crystal, space group, system, theory, result
ThMg2Ge2, P4/mmm, (111) surface, r²SCAN, γ_surf 1.04 J/m2
LiRhAl2, Fm-3m, (111) surface, r²SCAN+rVV10, work function 3.40 eV
BaTa2O6, P-31m, "neutral V_{O} center, under oxygen-rich conditions", r²SCAN, formation enthalpy 6.20 eV
NbSi31, I-43m, (111) surface, r²SCAN, γ_surf 1.42 J/m2
SrIr2Si2, I4/mmm, -, r²SCAN+rVV10, net magnetic moment μ 0.00 μ_B/atom
LiSc2Re, Fm-3m, "(111) surface, differently terminated", r²SCAN, γ_surf 1.34 J/m2
RhCu26, Fm-3m, -, r²SCAN, computed band gap 0.00 eV
W2OsB2, Pnnm, -, r²SCAN+rVV10, net magnetic moment μ 0.00 μ_B/atom
ZrOs, Pm-3m, (211) surface, r²SCAN, work function 3.38 eV
CeMg2Si2, P4/mmm, -, r²SCAN, maximum magnetic moment on an individual atom 0.99 Bohr magnetons; volume magnetization μ_0M 0.00 T; magnitude of the spin polarisation P at the Fermi energy 0.0 %; energetic preference for ferromagnetism over the lowest-lying alternative ordering -39 meV per magnetic atom
wurtzite AlN, -, Zn_{Al} center, r²SCAN, full width at half maximum of the defect emission at 300 K 0.51 eV; HR factor of the defect 6.7
ScIn3, I4/mmm, (101) surface, r²SCAN+rVV10, γ_surf 1.05 J/m2